{"formula": "cubic TiPdPb", "sg": "F-43m", "xc": "PET-OMAD-S (machine-learned potential)", "longitudinal speed of sound in a polycrystal [km/s]": 4.058, "transverse speed of sound in a polycrystal [km/s]": 1.995, "elastic Debye temperature [K]": 244.9}